DFT results

Within r2SCAN meta-GGA, MgNb3N4 [Cmmm] is found to have a bulk modulus K of 284 GPa.

Ca₂RhZn₆ [P3̄m1] was studied in r2SCAN meta-GGA, where its bulk modulus K equals 71 GPa.

Mg2GeSiN4 [Pmn21] was studied in r²SCAN+rVV10, where its bulk modulus K equals 176 GPa.

Within r²SCAN+rVV10, Y₄S₅ [I4/m] is found to have a bulk modulus K of 80 GPa.

Within r2SCAN meta-GGA, Y₅Pt₂O₁₂ [C2/m] is found to have a bulk modulus K of 161 GPa.

VMo₂C₂ [R3̄m] was studied in r2SCAN meta-GGA, where its bulk modulus K equals 293 GPa.

TaMo₂O₆ [P4₂/mnm] was studied in r²SCAN+rVV10, where its bulk modulus K equals 235 GPa.

Within r2SCAN meta-GGA, CaPr₂BeO₅ [Pna2₁] is found to have a bulk modulus K of 153 GPa.

Within r2SCAN meta-GGA, Sc₂PtGe [Fm3̄m] is found to have a bulk modulus K of 117 GPa.

Within r2SCAN meta-GGA, HfTaAs [Pnma] is found to have a bulk modulus K of 180 GPa.

Ti4InAlN2 [Pmma] was studied in r2SCAN meta-GGA, where its bulk modulus K equals 160 GPa.

Within r²SCAN+rVV10, Mo₂TcSe₃I [P1̄] is found to have a bulk modulus K of 57 GPa.

LuScO₂ [R3̄m] was studied in r2SCAN meta-GGA, where its bulk modulus K equals 131 GPa.

Sc₃IrAg₂ [Cmmm] was studied in r2SCAN meta-GGA, where its bulk modulus K equals 108 GPa.

Within r²SCAN+U, KFeMo₂O₈ [P3̄m1] is found to have a bulk modulus K of 41 GPa.

Within r²SCAN+rVV10, SrCu2Sn2 [C2/m] is found to have a bulk modulus K of 66 GPa.